At the PET-MAD-S 1.6 (machine-learned potential) level, Pd8Ga [I4/mmm] shows a volume of 15 Å³/atom.